{"compound": "orthorhombic Ru₃CuAl₈", "space_group": "Immm", "system": "(0 1 0) surface plane, 12.5 Å thick film", "method": "r2SCAN+SOC", "workfunction [eV]": 3.38}